DFT results

* Li2Bi2Se3S [Imm2], (100) surface, 5.6 Å film: RPBE CBM depth below vacuum 3.70 eV
* SbPO4 [P21/m], sheet, 2 layers: HSE06@PBE CBM depth below vacuum 1.80 eV
* CsKS [F-43m], (110) slab, 10.9 Å film: HSE06@PBE CBM depth below vacuum 1.23 eV
* Hf2Zr2S5Se3 [Cm], sheet, 1 layer: PBE+D3(BJ) CBM depth below vacuum 5.24 eV
* ScAlO3 [R3m], (11-20) surface, 11.2 Å film: DFT (PBE) CBM depth below vacuum 2.57 eV
* CuAgBr2 [R3m], (11-20) slab, 6.1 Å film: PBE+D3(BJ) CBM depth below vacuum 4.02 eV
* InCu3O2 [R-3m], (0001) slab, 6.5 Å film: DFT-LDA CBM depth below vacuum 4.19 eV
* ZrSn3S8 [C2/m], two-dimensional (2D) nanosheet, 1 layer: PBE0@PBE CBM depth below vacuum 5.12 eV
* CdZnTe2 [Cm], (010) surface, 4.4 Å film: r2SCAN meta-GGA CBM depth below vacuum 3.04 eV
* MgHgS2 [R3m], (11-20) slab, 6.1 Å film: DFT-LDA CBM depth below vacuum 4.29 eV
* cubic CdS [F-43m], (110) slab, 16.8 Å film: rSCAN CBM depth below vacuum 4.58 eV [expt.: CdS (wurtzite, P63mc): electron affinity 4.73 eV]
* alpha-Ga2O3 [R-3c], (0001) surface, 6.8 Å film: DFT (PBE) CBM depth below vacuum 4.23 eV [expt.: Ga2O3 (C2/m): electron affinity 4 eV (approximate)]
* MgHgZn2O4 [P3m1], (11-20) slab, 5.0 Å film: DFT (PBE) CBM depth below vacuum 4.42 eV
* Pb3Sn2S5 [C2/m], (010) slab, 4.2 Å film: DFT (PBE) CBM depth below vacuum 3.21 eV
* Cd3SSeTe [Cm], (010) surface, 4.3 Å film: AM05 CBM depth below vacuum 3.43 eV
* wurtzite BeO [P63mc], (10-10) surface, 11.7 Å film: HSE06@PBE CBM depth below vacuum 1.08 eV [expt.: BeO (P63mc): electron affinity 1.5 eV]
* corundum-type In2O3 [R-3c], (10-11) slab, 9.2 Å film: DFT (PBEsol) CBM depth below vacuum 5.88 eV [expt.: In2O3 (Ia-3): electron affinity 4.3 eV]
* WMoTe4 [C2/m], two-dimensional (2D) nanosheet, 3 layers: PBE+D3(BJ) CBM depth below vacuum 3.82 eV
* CdI2-type HfS2, two-dimensional (2D) nanosheet, 3 layers: HSE06@PBE CBM depth below vacuum 4.86 eV
* InAlAsSb [P3m1], (11-20) slab, 6.5 Å film: DFT (PBEsol) CBM depth below vacuum 4.43 eV
* zincblende MgSe, (110) slab, 6.3 Å film: HSE06@PBE CBM depth below vacuum 3.06 eV
* MoSSe [P-3m1], two-dimensional (2D) nanosheet, 3 layers: DFT (PBEsol) (remark: doubtful) CBM depth below vacuum 4.69 eV
* Ge4Si [C2/m], (100) slab, 5.7 Å film, hydrogen-capped: HSEsol (remark: doubtful: the cell's symmetry or starting geometry may have kept it from a lower structure) CBM depth below vacuum 3.08 eV
* Hf2SnO6, two-dimensional (2D) nanosheet: RPBE CBM depth below vacuum 4.25 eV
* zinc-blende BSb, (110) slab, 7.5 Å film: HSEsol CBM depth below vacuum 4.35 eV
* HfSiO4 [Pmn21], (100) slab, 7.5 Å film: r2SCAN meta-GGA CBM depth below vacuum 2.42 eV
* PbSnO2 [P4mm], two-dimensional (2D) nanosheet, 1 layer: rev-vdW-DF2 (remark: doubtful) CBM depth below vacuum 2.12 eV
* PbCdSSe [P3m1], (11-20) slab, 4.1 Å film: DFT (PBE) CBM depth below vacuum 4.38 eV
* Mg3STe2 [P-3m1], (11-20) slab, 10.0 Å film: revPBE+D3(BJ) CBM depth below vacuum 3.95 eV
* antifluorite Li2Te [Fm-3m], (111) slab, 11.2 Å film: DFT (PBEsol) CBM depth below vacuum 1.82 eV
* MgZnSSe [P3m1], (11-20) slab, 10.0 Å film: WC CBM depth below vacuum 3.62 eV
* Al2B3P5 [Cm], (010) slab, 6.8 Å film: DFT-LDA CBM depth below vacuum 4.92 eV